Within r2SCAN+rVV10, Cu4CrSe5 in R-3m (remark: the magnetic order is undecided) is found to have a magnetic moment of 0.29 μB/atom.

Within r2SCAN+rVV10, Zn3Sb2P4 in P-1 (no spin) is found to have a formation energy of -0.17 eV/atom.

Zr₂Hf₂CN₃ in #166 was studied in DFT (r2SCAN), where its bulk modulus equals 263 GPa.

CdZnSn2Sb4 in P-42c was studied in r2SCAN+rVV10, where its density equals 5.73 g/cm³, its energy above competing phases equals 6 meV/atom, its cohesive energy equals 2.70 eV/atom and its states at Fermi level equals 0.02 per eV per atom.

Within DFT (r2SCAN), MgBeO2 in P63mc is found to have a magnetic moment of 0.00 μB/atom.

TaCuBa₂Te₅ in #6 was studied in DFT (r2SCAN), where its magnetic moment equals 0.00 μB/atom.

ZnMn₂Mg in #225 was studied in DFT (r2SCAN), where its gain of a non-collinear order over the lowest collinear one equals 27.1 meV per magnetic atom, its gain of a non-collinear order with the crystal held equals 23.1 meV per magnetic atom, its gain of a non-coplanar order over the lowest flat or collinear one equals 0.0 meV per magnetic atom, its gain of the lowest order found, collinear or not, over the try's own equals 27.1 meV per magnetic atom, its angle between the nearest spins that lie on no one line equals 119 ° and its net moment per magnetic atom with spins free to turn equals 1.96 μB.

Within the RPA on formation and cohesion (on r2SCAN's orbitals), Ca₂SBr₂ in #166 is found to have a formation energy by the RPA of -2.36 eV per atom and a cohesive energy by the RPA of 4.00 eV per atom.